At the r2SCAN+rVV10 level, La6Sb3Te2Se (C2/m) shows a formation energy of -1.78 eV per atom.